DFT results

Zr2NbSe6 [C2/m, no. 12] | r2SCAN+SOC | average DOS within approximately ±0.2 eV of the Fermi level 0.366 states/eV per atom